Calculated properties

At the level of a mean-field microkinetic model on r²SCAN+rVV10//rev-vdW-DF2 (worse than guessing on published processes), thermal ALD of NiAl on its own Al-terminated (100) surface, Ni(iPr-amd)2 then Al(CH3)3 then H2 (doses: 10 Pa for 2 s then 100 Pa for 10 s then 100 Pa for 10 s, with 5 s purges, iPr-amd: N,N'-diisopropylacetamidinate) (remark: this model missed its lab check; the model has no sink for the precursor's carbon, so any that stays limits growth; no growth of NiAl, with solid AlN favoured; that may be false, as this functional puts deposition too far uphill; the co-reactant alone keeps depositing its own metal) shows a net growth per cycle of aluminum at a deposition temperature of 300 °C of 0.74 atoms/nm² and a net growth per cycle of nickel at a deposition temperature of 300 °C of 0.00 atoms/nm².
At the DFT-PBEsol level, random substitution of aluminum by tungsten in Al-Sc compound Al3Sc [Pm-3m] (Al-site fraction 8%, overall site fraction 5.8/100) shows a root mean square deviation (RMSD) of atomic positions from the lattice sites of 0.07 Å and a largest principal strain against the equal-volume perfect lattice in any cell, good to 2 points of 0.3 %.